Calculated properties

Mg2CdO3 (P-3m1, No. 164) by G0W0 with the Bethe-Salpeter equation (from r2SCAN) -> lowest direct exciton energy (G0W0+BSE) 4.10 eV, calculated excitonic binding energy entering the optical bandgap 0.39 eV
RbSbB2O6 (Pmn2_1, No. 31) by G0W0 with the Bethe-Salpeter equation (from r2SCAN) -> lowest direct exciton energy (G0W0+BSE) 5.80 eV, calculated excitonic binding energy entering the optical bandgap 1.06 eV